{"compound": "Br6 Cs1 Rb1 Sn2", "space_group": "R32", "method": "HSE06", "remark": "doubtful: the cell and its end members may not have kept one structure", "energy relative to the composition-weighted average of CsSnBr3 and RbSnBr3 in their R-3c forms [meV atom⁻¹]": 1.305}